DFT results

Q: What does r2SCAN+rVV10 give for a gain peak (mostly the antisymmetric N-C stretch of CH3 bonded to N; the lower in wavenumber of 2 such) in the infrared difference spectrum (after less before, reacting groups only, field normal to the surface, 20 cm-1 line width) of the step O-H* + HfCp(NMe2)3 → O-Hf(NMe2)3* + CpH on OH-terminated α-cristobalite SiO2(101) with 4.9 single Si-OH groups per nm² (in-plane cell area of 1.6 nm²) (remark: such values missed their lab check in r2SCAN+rVV10; the product may have lower forms)?
A: The harmonic wavenumber is 1123 1/cm.

Task: estimate the HSE06 result for N on S's site next to Ti on Mo's site in 2H-MoS2 in P63/mmc (2H polytype, at the measured lattice, charge -1, Cs symmetry, local vibrational mode: the 3rd highest of 5).
Answer: harmonic wavenumber 512 1/cm

Q: What does r2SCAN+rVV10 give for the band of the twist of GeH2 bonded to two Ge (one mode per cell) at the reacting site after the step Ge2H6(g) → Ge2H5* + H* (at the two atoms of one dimer (bare Ge and bare Ge)) on Si(001)-2×1 surface without adsorbates (in-plane cell area of 2.4 nm²) (remark: the product may have lower forms)?
A: The harmonic wavenumber is 611 1/cm and the vibrational wavenumber in the harmonic approximation with hydrogen exchanged for deuterium is 436 1/cm.

Task: estimate the r2SCAN result for iron incorporated on the gallium sublattice adjacent to beryllium at an interstitial site in GaN (charge 0, Cs symmetry, further mode above the host's phonon bands: the 2nd highest of 2, largest on an N with 1 Fe and 3 Ga as neighbours).
Answer: harmonic wavenumber 868 1/cm

Q: What does r2SCAN+rVV10 give for the band of the C-H stretch of CH bonded to two C and O (one mode per cell) at the reacting site after the step AlMe2(OiPr) → AlMe(OiPr)* + Me* on clean Ru(0001) (in-plane cell area of 1.0 nm²) (remark: such values missed their lab check in r2SCAN+rVV10; the product may have lower forms)?
A: The harmonic wavenumber is 2875 1/cm, the anharmonic wavenumber ν̃_anh (Morse approximation) is 2724 1/cm and the vibrational wavenumber in the harmonic approximation with hydrogen exchanged for deuterium is 2116 1/cm.

Task: estimate the PBEsol result for the band of the Si-N stretch of NH2 bonded to Si (2 modes per cell) at the reacting site after the step N-H* + Hf(NMe2)4 → N-Hf(NMe2)3* + HNMe2 on NH2/NH-terminated β-Si3N4(10-10) (4.5 NH2 nm⁻², 4.5 NH nm⁻²) (in-plane cell area of 1.3 nm²) (remark: such values missed their lab check in r2SCAN+rVV10; the product may have lower forms).
Answer: intensity-weighted ⟨ν̃_harm⟩ 798 1/cm

Task: estimate the r2SCAN+rVV10 result for the band of the bend of OH bonded to two Hf (the highest in wavenumber of 7 such; one mode per cell) at the reacting site after the step O-HfCl3* + H2O → O-HfCl2(OH)* + HCl (earlier: HfCl4 binds at O-H and loses Cl as HCl) on amorphous HfO2 with 6.7 OH/nm² (in-plane cell area of 1.2 nm²) (remark: such values missed their lab check in r2SCAN+rVV10; one small patch, and a learned potential made the glass; the product may have lower forms).
Answer: harmonic wavenumber 1299 1/cm and vibrational wavenumber in the harmonic approximation with hydrogen exchanged for deuterium 940 1/cm

Q: What does HSE06 at r2SCAN's lattice give for Si on Y's site next to interstitial O in cubic Y2O3 in Ia-3 (charge -1, C1 symmetry, local vibrational mode: the 2nd highest of 5 found about its light atoms) (remark: its lab check passed, but had no case like this)?
A: The harmonic wavenumber is 896 1/cm.

Task: estimate the r2SCAN result for boron incorporated on the silicon sublattice adjacent to oxygen at an interstitial site in 4H-SiC (4H polytype, charge 0, C1 but nearly Cs symmetry, local vibrational mode: the highest of 3, shared by the defect's O and B).
Answer: harmonic wavenumber 1226 1/cm, harmonic local-mode frequency with boron-10 substituted for the defect's boron-11 atom 1258 1/cm, ω_harm (¹⁶O→¹⁸O at defect O) 1198 1/cm and harmonic frequency with ¹³C replacing one ¹²C atom 1.45 Å from the defect's O 1224 1/cm

Q: What does rev-vdW-DF2 give for the band of the N-C stretch of CH3 bonded to N (mixed with the C-C stretch of CH3 bonded to C; 3 modes per cell) at the reacting site after the step Si-H* + Hf(NEtMe)4 → Si-Hf(NEtMe)3* + HNEtMe on H-passivated Si0.5Ge0.5(100)-2×1 surface with one H atom per dimer atom (in-plane cell area of 1.2 nm²) (remark: one random arrangement of the alloy; the product may have lower forms)?
A: The intensity-weighted ⟨ν̃_harm⟩ is 967 1/cm.

Task: estimate the PBEsol at r2SCAN's lattice result for chlorine incorporated on the oxygen sublattice adjacent to hydrogen at an interstitial site in Cu2O in Pn-3m (charge -2, C1 symmetry, local vibrational mode: the 2nd highest of 3, mainly a stretch of Cu-H) (remark: the structure may be metastable in r2SCAN).
Answer: harmonic wavenumber 1129 1/cm

Task: estimate the r2SCAN result for titanium incorporated on the indium sublattice adjacent to an oxygen interstitial in bixbyite In2O3 (charge -1, C1 symmetry, local vibrational mode: the 2nd highest of 4, mostly of atoms other than the defect's O) (remark: its lab check passed, but had no case like this).
Answer: harmonic wavenumber 710 1/cm and ω_harm (¹⁶O→¹⁸O at defect O) 708 1/cm